Q: What does r2SCAN+rVV10 give for iron diselenide (FeSe<sub>2</sub>) (No. 205)?
A: The energy of formation is -0.32 eV per atom.
In the lab, FeSe2 (phase not stated) shows a formation enthalpy of -108.7 kJ/mol (298.15 K, derived from measured decomposition enthalpy at 857 K, decomposition calorimetry).

Task: estimate the HSE06 hybrid DFT result for CuZnTeI (No. 156).
Answer: theoretical least direct gap 2.12 eV, density 5.51 g/cm³ and energy above competing phases 19 meV/atom

Q: What does r2SCAN+rVV10 give for barium monosilicide (BaSi) (No. 63)?
A: The spin polarisation of the current, negative for the minority spin is 0.0 %, the root-mean-square Fermi velocity is 3.83 10⁵ m/s, the lowest plasma frequency of any direction is 1.16 eV, the resistivity times mean free path is 69.9 10⁻¹⁶ Ω m², the resistivity times mean free path, along the best axis is 39.1 10⁻¹⁶ Ω m² and the resistivity times mean free path, along the worst axis is 139.4 10⁻¹⁶ Ω m².

Q: What does r2SCAN+rVV10 give for calcium nitride bromide (Ca<sub>2</sub>NBr) (No. 166)?
A: The density is 3.60 g/cm³, the energy above competing phases is -136 meV/atom and the cohesive energy is 4.36 eV/atom.

Task: estimate the r2SCAN meta-GGA result for YCuSi (yttrium copper silicide) (No. 187).
Answer: energy of formation -0.71 eV per atom

Task: estimate the r2SCAN meta-GGA result for NaMo<sub>6</sub>S<sub>8</sub> (sodium molybdenum sulfide) (No. 2).
Answer: net moment 0.00 μB per atom

Q: What does r2SCAN, of the electrons alone, at long wavelengths give for NaSnP (P63mc)?
A: The refractive index is 2.995 and the birefringence is 0.603.

Task: estimate the r2SCAN+rVV10 result for NaAgMgTe<sub>2</sub> (sodium silver magnesium telluride) (No. 156).
Answer: energy of formation -0.79 eV per atom

Q: What does an optimally tuned hybrid with spin-orbit coupling give for tetragonal bismuth oxybromide?
A: The theoretical band gap is 3.21 eV.
When BiOBr (P4/nmm) is measured, the band gap is 2.8 eV.

Q: What does Boltzmann equation in PET-MAD (on a structure that the potential relaxed and DFT didn't) give for Au<sub>2</sub>InAlS<sub>4</sub> (gold indium aluminum sulfide) (No. 10) (temperature: 300)?
A: The mean lattice thermal conductivity at 300 K by the Boltzmann equation in a learned potential is 5.70 W/(m K), the lattice thermal conductivity in its best direction at 300 K by the Boltzmann equation in a learned potential is 8.70 W/(m K), the lattice thermal conductivity in its worst direction at 300 K by the Boltzmann equation in a learned potential is 3.50 W/(m K), the ratio of the best direction's lattice thermal conductivity to the worst's at 300 K by the Boltzmann equation in a learned potential is 2.47, the mean lattice thermal conductivity with one isotope of each element at 300 K by the Boltzmann equation in a learned potential is 5.70 W/(m K) and the mean width of the phonons, as a share of their frequency, at 300 K by the Boltzmann equation in a learned potential is 2.1 %.

Q: What does r2SCAN meta-GGA give for CaTiSi<sub>2</sub>O<sub>7</sub>·3H<sub>2</sub>O (No. 1)?
A: The energy of formation is -2.19 eV per atom.

Q: What does DFT (PBEsol) give for Li2PbBi (Fm-3m) (compare: mixture)?
A: The volume in PBEsol is 22.35 Å³ per atom and the formation energy in PBEsol is -0.364 eV per atom.

Task: estimate the r2SCAN+rVV10 result for BaAu4Sb2 (R-3m).
Answer: volume 24.1 Å³ per atom

Q: What does r2SCAN+rVV10 give for Li5InO4 (I-42m)?
A: The density is 3.56 g/cm³, the energy above competing phases is 78 meV/atom and the cohesive energy is 4.14 eV/atom.

Q: What does r2SCAN+rVV10 give for Mo<sub>2</sub>Se<sub>3</sub>S (No. 156)?
A: The static permittivity is 13.0.

Q: What does r2SCAN+rVV10 give for arsenic trifluoride (AsF<sub>3</sub>) (No. 19)?
A: The frequency of the strongest Raman line is 658 cm⁻¹, the scattering efficiency of the strongest Raman line above 50 cm⁻¹ is 101.1 10⁻⁹ per cm and steradian, the scattering efficiency of all the Raman lines above 50 cm⁻¹, longitudinal ones aside is 314.3 10⁻⁹ per cm and steradian, the share of the strongest Raman line in the area of all above 50 cm⁻¹, longitudinal ones aside is 32 % and the highest vibration at Γ, without the longitudinal shift is 700 cm⁻¹.

Task: estimate the an independent-particle absorption spectrum (r2SCAN+rVV10, shifted to HSE06's gap) result for β-indium(I) chloride (gap: HSE06, wavelength: 589, thickness: 500).
Answer: theoretical height of the onset of absorption above the band gap 0.09 eV, spread of the onset of absorption between polarisations 0.65 eV, absorption coefficient at 589 nm 0.00 per μm, limiting solar efficiency of a film 500 nm thick 12.8 %, refractive index at 589 nm 2.47 and birefringence at 589 nm 0.218

Task: estimate the the Bethe-Salpeter equation (on r2SCAN's bands) result for AgScCl<sub>4</sub> (silver scandium chloride) (No. 13).
Answer: binding energy of the lowest singlet exciton by the Bethe-Salpeter equation 0.777 eV, height of the first bright exciton above the lowest singlet 126 meV, total oscillator strength of the first bright exciton 0.78 per nm³, best-polarised oscillator strength of the first bright exciton 2.3 per nm³ and height of the lowest singlet exciton above the lowest triplet 146.0 meV

Q: What does r2SCAN+rVV10 give for NbO<sub>2</sub>(CNO) (No. 5)?
A: The energy of formation is -1.17 eV per atom.

Q: What does HSE06 hybrid DFT give for BeGa<sub>2</sub>O<sub>4</sub> (beryllium gallium oxide) (No. 122)?
A: The theoretical least direct gap is 4.76 eV.

Q: What does DD-r2SCANH with spin-orbit coupling give for RaAgTeF (No. 129)?
A: The theoretical band gap is 2.52 eV.

Q: What does HSE06 hybrid DFT give for K4P3H7 (R3)?
A: The theoretical least direct gap is 3.75 eV.

Q: What does r2SCAN+rVV10 give for Cu2CdTiSe4 (I-42m)?
A: The volume is 22.9 Å³ per atom.

Task: estimate the r2SCAN+rVV10 result for Y2ScSi2 (P4/mbm).
Answer: net moment 0.12 μB per atom